| Compound | Symmetry | Functional | Worst-axis ρ_0λ [×10⁻¹⁶ Ω m²] |
|---|---|---|---|
| trigonal Ba2PtBi6 | P-3m1, trigonal | r2SCAN+rVV10 | 29.0 |
| orthorhombic HfTi2Mo | Immm, orthorhombic | r²SCAN | 17.1 |